We ran PBEsol ΔSCF on r²SCAN+rVV10 geometries on a surface Ni atom (bonded to 6 Al and 4 Ni, and to Ti of the adsorbate; 0.1 Å below the adsorbate-free surface's top heavy atom) beside intact adsorbed TiBr4 on pristine NiAl (110) facet (surface coverage 1.08 nm⁻²) (remark: its lab check passed, but had no case like this) and found that its Ni 2p3/2 XPS peak position on a Fermi-referenced binding-energy scale calibrated with one measured line is 853.36 eV and its Ni 2p3/2 core-level shift with respect to the substrate line is 0.49 eV. When a single Mo adatom on Ru(0001) with Sb in a quarter of its top layer is calculated with transition-state theory on r²SCAN+rVV10 with PBEsol's prefactor (remark: not checked against measurements; the program warned about an electronic state; the slab's magnetism may be an artefact; the added element's arrangement is assumed; the prefactor is assumed, and may be tenfold off), the Γex per path for adatom exchange with a surface atom at 25 °C is 0.00076 s⁻¹, the Γex per path for adatom exchange with a surface atom at 100 °C is 1.0 s⁻¹, the Γex per path for adatom exchange with a surface atom at 250 °C is 4000 s⁻¹ and the Γex per path for adatom exchange with a surface atom at 400 °C is 380000 s⁻¹.